Calculated properties

## HgIn2Te2 (space group P21/m), (001) surface, ending in Te over In
r2SCAN+rVV10 results
WF: 4.45 eV

## monoclinic B2BeNa2O5 (space group C2/c), V_{O}, 8f position, fractional coordinates 0.16, 0.33, 0.66, synthesis conditions most favouring the defect
r2SCAN with HSE06 band edges results
remark: further charges may be stable
formation energy in the +2 charge state with the Fermi level at the valence band maximum: -4.10 eV
formation energy in the +1 charge state with the Fermi level at the valence band maximum: -1.45 eV
formation energy in the 0 charge state with the Fermi level at the valence band maximum: 2.04 eV

## wurtzite GaN (space group P63mc), O on N's site next to a vacancy of Ga
HSE06 results
pairing energy (positive if bound) for (O_{N}-V_{Ga}) (q = +1) formed from O_{N} (q = +1) + V_{Ga} (q = 0): 1.17 eV
pairing energy (positive if bound) for (O_{N}-V_{Ga}) (q = 0) formed from O_{N} (q = +1) + V_{Ga} (q = -1): 1.75 eV
pairing energy (positive if bound) for (O_{N}-V_{Ga}) (q = -1) formed from O_{N} (q = +1) + V_{Ga} (q = -2): 2.15 eV
pairing energy (positive if bound) for (O_{N}-V_{Ga}) (q = -2) formed from O_{N} (q = +1) + V_{Ga} (q = -3): 2.52 eV

## BaCdSbF (space group P4/nmm), (102) surface, ending in CdF over Sb, from the bulk band edges
HSE06 results
ionization potential: 3.71 eV

## orthorhombic CsErZnSe3 (cesium erbium zinc selenide) (space group Cmcm), Zn_{Er}, under the most favorable growth conditions for the defect
r2SCAN+rVV10 with HSE06 band edges results
formation energy in the +1 charge state with the Fermi level at the valence band maximum: 1.06 eV
formation energy in the 0 charge state with the Fermi level at the valence band maximum: 1.16 eV
formation energy in the -1 charge state with the Fermi level at the valence band maximum: 1.99 eV

## hexagonal B2Mg, neutral V_{Mg}, magnesium-rich environment
r²SCAN results
formation energy of the unrelaxed defect: 2.80 eV

## tetragonal Ag2CdSe4Si (space group I-42m), V_{Se}
HSE06 results
(2+/0) charge transition level above the VBM: 0.44 eV
(2+/0) charge transition level below the CBM: 0.96 eV
(0/-) charge transition level above the VBM: 1.10 eV
(0/-) charge transition level below the CBM: 0.30 eV

## monoclinic CaVO3 (calcium vanadium oxide) (space group C2/m)
r²SCAN results
E_form: -3.02 eV per atom